formula; case; theory; remark; result
atomic F adsorbed on fluorinated monoclinic HfO2(-111), with 18.3 F per nm²; coverage 0.76 per nm²; RPBE-D3//r2SCAN+rVV10; "not checked against measurements; the surface is metastable, as it has a lower form; a bond of the surface opens"; "electronic adsorption energy ΔE_ads, exothermic negative -2.37 eV; adsorption energy referenced to half a gas-phase F₂ molecule -1.39 eV"
WCl₅/W(110); -; RPBE//rev-vdW-DF2; "the same calculation in rev-vdW-DF2 missed its lab check; some starts fell apart, so it may be short-lived"; "adsorbate binding energy (negative = attractive) -3.60 eV; formation energy referenced to solid W and gas-phase HCl and H₂ -4.13 eV"
Al(CH3)3 adsorbed on Al/Ni-terminated NiAl(110) precovered with 1.2 iPr-amd per nm²; 1.64 nm² cell, iPr-amd: N,N'-diisopropylacetamidinate; rev-vdW-DF2; this method missed its lab check on clean surfaces; adsorbate binding energy (negative = attractive) -0.52 eV
SiH₃(NiPr₂) on an unpassivated Si(100) wafer surface, p(2×2) with buckled dimers; undissociated, 0.85 molecules/nm²; RPBE-D3//r2SCAN+rVV10; "the same calculation in r2SCAN+rVV10 missed its lab check; at best metastable, as a reacted form is lower in r2SCAN+rVV10"; electronic adsorption energy ΔE_ads, exothermic negative -0.93 eV
CO adsorbed on amorphous Al₂O₃ with 7.2 F per nm²; undissociated, 0.90 molecules/nm²; r2SCAN+rVV10; "not checked against measurements; one small patch, and a learned potential made the glass; the surface is metastable, as it has a lower form"; electronic adsorption energy ΔE_ads, exothermic negative -0.62 eV
HCOOH adsorbed on the α-quartz SiO₂ (0001) surface (9.7 geminal silanols nm⁻²); undissociated, 0.70 molecules/nm²; rev-vdW-DF2//r2SCAN+rVV10; the same calculation in r2SCAN+rVV10 missed its lab check; electronic adsorption energy ΔE_ads, exothermic negative -0.56 eV
GaEt3 adsorbed on a free monolayer of MoS2, with one top S in 16 missing; coverage 0.72 per nm², intact; ωB97M-V//r2SCAN+rVV10; not checked against measurements; electronic adsorption energy ΔE_ads, exothermic negative -0.91 eV
(2,4-dimethylpentadienyl)(ethylcyclopentadienyl)ruthenium adsorbed on Mo(110), with half a layer of O in threefold hollows (2×1); undissociated, 0.89 molecules/nm²; r2SCAN+rVV10; not checked against measurements; electronic adsorption energy ΔE_ads, exothermic negative -1.28 eV